DFT results

Calculations on a two-atom system of uncharged Cl and V in free space (in the lowest electronic state located) with scalar-relativistic r2SCAN yield an E_HOMO at R = 0.2 Å of -5.74 eV, an E_HOMO at R = 0.25 Å of -4.89 eV, an E_HOMO at R = 0.3 Å of -4.53 eV, an E_HOMO at R = 0.35 Å of -4.50 eV, an E_HOMO at R = 0.4 Å of -4.57 eV and an E_HOMO at R = 0.45 Å of -4.94 eV.
With scalar-relativistic r2SCAN, we obtain for an isolated pair of neutral Na and Br atoms (lowest electronic state found) an E_HOMO at R = 1.1 Å of -4.55 eV, an E_HOMO at R = 1.2 Å of -4.52 eV, an E_HOMO at R = 1.3 Å of -4.56 eV, an E_HOMO at R = 1.4 Å of -4.65 eV, an E_HOMO at R = 1.5 Å of -4.84 eV and an E_HOMO at R = 1.6 Å of -5.12 eV.
With scalar-relativistic r2SCAN, we obtain for a two-atom system of uncharged F and Co in free space (in the lowest electronic state located) an E_HOMO at R = 1.5 Å of -4.76 eV.
With scalar-relativistic r2SCAN, we obtain for an isolated pair of neutral H and Te atoms (lowest electronic state found) an E_HOMO at R = 1.2 Å of -5.71 eV, an E_HOMO at R = 1.3 Å of -5.68 eV and an E_HOMO at R = 1.4 Å of -5.66 eV.
Calculations on a two-atom system of uncharged Al and W in free space (in the lowest electronic state located) with scalar-relativistic r2SCAN yield an E_HOMO at R = 2 Å of -4.15 eV, an E_HOMO at R = 2.2 Å of -3.80 eV and an E_HOMO at R = 2.4 Å of -4.13 eV.
With scalar-relativistic r2SCAN, we obtain for a two-atom system of uncharged Lu and Os in free space (in the lowest electronic state located) an E_HOMO at R = 0.45 Å of -3.37 eV, an E_HOMO at R = 0.5 Å of -2.95 eV, an E_HOMO at R = 0.6 Å of -1.79 eV, an E_HOMO at R = 0.7 Å of -1.91 eV, an E_HOMO at R = 0.8 Å of -2.34 eV and an E_HOMO at R = 0.9 Å of -2.60 eV.
With scalar-relativistic r2SCAN, we obtain for an isolated neutral Hg–Hg atom pair (in the lowest electronic state located) an E_HOMO at R = 1.6 Å of -3.94 eV, an E_HOMO at R = 1.8 Å of -4.50 eV, an E_HOMO at R = 2 Å of -4.89 eV, an E_HOMO at R = 2.2 Å of -5.20 eV, an E_HOMO at R = 2.4 Å of -5.47 eV and an E_HOMO at R = 2.6 Å of -5.71 eV.
With scalar-relativistic r2SCAN, we obtain for a two-atom system of uncharged Tc and Ru in free space (in the lowest electronic state located) an E_HOMO at R = 0.3 Å of -4.28 eV, an E_HOMO at R = 0.35 Å of -3.59 eV, an E_HOMO at R = 0.4 Å of -3.45 eV, an E_HOMO at R = 0.45 Å of -3.93 eV, an E_HOMO at R = 0.5 Å of -4.74 eV and an E_HOMO at R = 0.6 Å of -4.05 eV.